Calculated properties

## PbTe2(001) surface in Pnnm, 4.7 Å thick film
SCAN results
VBM depth below vacuum: 4.8 eV